First-principles data

polar orthorhombic (Pca21) Hf0.25Zr0.75O2 with Ge on 3.12% of the cation sites, stress-free, one quasi-random Zr24Hf7GeO64 cell, single domain, axis 1 the long one and 3 along the polarization as counted from fluorite
functional: HSE
remark: not checked against measurements
C44: 86 GPa
C55: 72 GPa
C66: 112 GPa

ferroelectric Pca21-phase Hf₀.₇₅Zr₀.₂₅O₂ with uncompensated V_O (3.12% of O sites), stress-free, one quasi-random Hf24Zr8O62 cell, single domain, axis 1 the long one and 3 along the polarization as counted from fluorite
functional: HSE
remark: not checked against measurements
C44: 96 GPa
C55: 88 GPa
C66: 131 GPa

polar Pca2₁ ZrO₂ containing Ga on 6.25% of cation sites together with compensating O-site vacancies on 1.56% of O sites, (001) film at +1% biaxial strain, one quasi-random Zr30Ga2O63 cell, single domain, axis 1 the long one and 3 along the polarization as counted from fluorite
functional: r²SCAN
remark: not checked against measurements
C44: 69 GPa
C55: 44 GPa
C66: 79 GPa

polar Pca2₁ HfO₂ containing Y on 6.25% of cation sites together with compensating O-site vacancies on 1.56% of O sites, (001) film at -2% biaxial strain, one quasi-random Hf30Y2O63 cell, single domain, axis 1 the long one and 3 along the polarization as counted from fluorite
functional: r2SCAN+rVV10
remark: not checked against measurements
C44: 96 GPa
C55: 97 GPa
C66: 142 GPa

polar Pca2₁ Hf₀.₅Zr₀.₅O₂ containing Y on 6.25% of cation sites together with compensating O-site vacancies on 1.56% of O sites, (001) film at -3% biaxial strain, one quasi-random Hf15Zr15Y2O63 cell, single domain, axis 1 the long one and 3 along the polarization as counted from fluorite
functional: r²SCAN
remark: not checked against measurements
C44: 90 GPa
C55: 92 GPa
C66: 139 GPa

polar orthorhombic (Pca21) Hf0.5Zr0.5O2 with Al on 6.25% of the cation sites and Ta on 6.25% of the cation sites, (001) film at -2% biaxial strain, one quasi-random Hf14Zr14Al2Ta2O64 cell, single domain, axis 1 the long one and 3 along the polarization as counted from fluorite
functional: DFT-LDA
remark: not checked against measurements
C44: 90 GPa
C55: 96 GPa
C66: 119 GPa

polar orthorhombic (Pca21) ZrO₂ with Ti on 6.25% of the cation sites, (001) film at 0% biaxial strain, one quasi-random Zr30Ti2O64 cell, single domain, axis 1 the long one and 3 along the polarization as counted from fluorite
functional: r²SCAN
remark: not checked against measurements
C44: 80 GPa
C55: 68 GPa
C66: 111 GPa

polar Pca2₁ Hf₀.₅Zr₀.₅O₂ containing Fe on 12.5% of cation sites together with compensating O-site vacancies on 3.12% of O sites, stress-free, one quasi-random Hf14Zr14Fe4O62 cell, single domain, axis 1 the long one and 3 along the polarization as counted from fluorite
functional: r²SCAN
remark: not checked against measurements
C44: 73 GPa
C55: 53 GPa
C66: 86 GPa

polar orthorhombic (Pca21) ZrO2 with Gd on 6.25% of the cation sites and compensating vacancies on 1.56% of the O sites, (111) film at -1% biaxial strain, one quasi-random Zr30Gd2O63 cell, single domain, axis 1 the long one and 3 along the polarization as counted from fluorite
functional: r²SCAN
remark: not checked against measurements
C44: 73 GPa
C55: 75 GPa
C66: 110 GPa

polar Pca2₁ Hf₀.₅Zr₀.₅O₂ containing La on 6.25% of cation sites together with compensating O-site vacancies on 1.56% of O sites, (001) film at -2% biaxial strain, one quasi-random Hf15Zr15La2O63 cell, single domain, axis 1 the long one and 3 along the polarization as counted from fluorite
functional: r²SCAN
remark: not checked against measurements
C44: 86 GPa
C55: 83 GPa
C66: 127 GPa

polar orthorhombic (Pca21) HfO₂ with Ti on 6.25% of the cation sites, (001) film at -2% biaxial strain, one quasi-random Hf30Ti2O64 cell, single domain, axis 1 the long one and 3 along the polarization as counted from fluorite
functional: GGA-PBEsol
remark: not checked against measurements
C44: 92 GPa
C55: 101 GPa
C66: 150 GPa

polar orthorhombic (Pca21) ZrO2 with Ce on 12.5% of the cation sites, (111) film at 0% biaxial strain, one quasi-random Zr28Ce4O64 cell, single domain, axis 1 the long one and 3 along the polarization as counted from fluorite
functional: r2SCAN+rVV10
remark: not checked against measurements
C44: 81 GPa
C55: 78 GPa
C66: 110 GPa

polar orthorhombic (Pca21) Hf₀.₅Zr₀.₅O₂ with Ge on 6.25% of the cation sites, (001) film at +2% biaxial strain, one quasi-random Hf15Zr15Ge2O64 cell, single domain, axis 1 the long one and 3 along the polarization as counted from fluorite
functional: DFT-LDA
remark: not checked against measurements
C44: 81 GPa
C55: 51 GPa
C66: 90 GPa

polar Pca2₁ Hf₀.₅Zr₀.₅O₂ containing Ga on 12.5% of cation sites together with compensating O-site vacancies on 3.12% of O sites, (001) film at 0% biaxial strain, one quasi-random Hf14Zr14Ga4O62 cell, single domain, axis 1 the long one and 3 along the polarization as counted from fluorite
functional: r²SCAN
remark: not checked against measurements; the polar phase is strongly distorted
C44: 71 GPa
C55: 52 GPa
C66: 81 GPa

polar Pca2₁ phase of ZrO₂ with 12.5 cat.% Gd and 12.5 cat.% Ta, stress-free, one quasi-random Zr24Gd4Ta4O64 cell, single domain, axis 1 the long one and 3 along the polarization as counted from fluorite
functional: GGA-PBEsol
remark: not checked against measurements
C44: 77 GPa
C55: 75 GPa
C66: 112 GPa

polar Pca2₁ HfO₂ containing Sr on 3.12% of cation sites together with compensating O-site vacancies on 1.56% of O sites, stress-free, one quasi-random Hf31SrO63 cell, single domain, axis 1 the long one and 3 along the polarization as counted from fluorite
functional: r²SCAN
remark: not checked against measurements
C44: 93 GPa
C55: 84 GPa
C66: 122 GPa

polar Pca2₁ ZrO₂ containing Al on 18.8% of cation sites together with compensating O-site vacancies on 4.69% of O sites, stress-free, one quasi-random Zr26Al6O61 cell, single domain, axis 1 the long one and 3 along the polarization as counted from fluorite
functional: r2SCAN+rVV10
remark: not checked against measurements; the polar phase is strongly distorted
C44: 54 GPa
C55: 55 GPa
C66: 82 GPa

polar orthorhombic (Pca21) HfO₂ with Ce on 12.5% of the cation sites, (001) film at +2% biaxial strain, one quasi-random Hf28Ce4O64 cell, single domain, axis 1 the long one and 3 along the polarization as counted from fluorite
functional: r2SCAN+rVV10
remark: not checked against measurements
C44: 86 GPa
C55: 67 GPa
C66: 101 GPa

polar orthorhombic (Pca21) Hf0.5Zr0.5O2 with Dy on 12.5% of the cation sites and compensating vacancies on 3.12% of the O sites, stress-free, one quasi-random Hf14Zr14Dy4O62 cell, single domain, axis 1 the long one and 3 along the polarization as counted from fluorite
functional: GGA-PBEsol
remark: not checked against measurements
C44: 69 GPa
C55: 57 GPa
C66: 94 GPa

polar Pca2₁ ZrO₂ containing Dy on 6.25% of cation sites together with compensating O-site vacancies on 1.56% of O sites, stress-free, one quasi-random Zr30Dy2O63 cell, single domain, axis 1 the long one and 3 along the polarization as counted from fluorite
functional: r²SCAN
remark: not checked against measurements
C44: 80 GPa
C55: 71 GPa
C66: 106 GPa

polar orthorhombic (Pca21) HfO₂ with Ti on 12.5% of the cation sites, (111) film at -2% biaxial strain, one quasi-random Hf28Ti4O64 cell, single domain, axis 1 the long one and 3 along the polarization as counted from fluorite
functional: DFT-LDA
remark: not checked against measurements
C44: 94 GPa
C55: 107 GPa
C66: 150 GPa

polar Pca2₁ phase of HfO₂ with 12.5 cat.% In and 12.5 cat.% Ta, stress-free, one quasi-random Hf24In4Ta4O64 cell, single domain, axis 1 the long one and 3 along the polarization as counted from fluorite
functional: HSE
remark: not checked against measurements
C44: 93 GPa
C55: 77 GPa
C66: 121 GPa

ferroelectric Pca21-phase HfO₂ with uncompensated V_O (3.12% of O sites), (001) film at +2% biaxial strain, Hf32O62 cell, single domain, axis 1 the long one and 3 along the polarization as counted from fluorite
functional: r2SCAN+rVV10
remark: not checked against measurements
C44: 93 GPa
C55: 83 GPa
C66: 120 GPa

polar Pca2₁ Hf₀.₅Zr₀.₅O₂ containing Mg on 3.12% of cation sites together with compensating O-site vacancies on 1.56% of O sites, (111) film at 0% biaxial strain, one quasi-random Zr16Hf15MgO63 cell, single domain, axis 1 the long one and 3 along the polarization as counted from fluorite
functional: GGA-PBEsol
remark: not checked against measurements
C44: 80 GPa
C55: 79 GPa
C66: 115 GPa